Simulation summary

Formula & Theory & γ$_{surf}$ [J/m2] \\
\hline
A15 Ta$_3$Sb(210) surface & r2SCAN meta-GGA & 2.27 \\